LaPa3As4 (Pm-3m, no. 221) | r2SCAN meta-GGA | net spin moment: 0.09 μB per atom